We ran TASK on SSe$_2$ [P1, #1] (-3.6% biaxial strain in the (001) plane, other dimensions held) and found that its m$_e$* is 0.49 m0. When InS (indium(II) sulfide) [Pnnm, #58] (+3% uniaxial strain along [100]) is calculated with DFT-r2SCAN, the m$_e$* is 0.42 m0. When unstrained InS (orthorhombic, Pnnm) is measured, the electron mass is 0.4 m_e. We ran SCAN+rVV10 on Ba2ZnHgO4 [P2/m] and found that its m$_e$* is 0.65 m0. We ran rev-vdW-DF2 on N (elemental nitrogen) [Cmcm, #63] (at 4.5 GPa) and found that its m$_e$* is 1.43 m0.